First-principles data

According to r²SCAN, ZrPd2Ga (space group Fm-3m) has a formation energy of -0.76 eV per atom.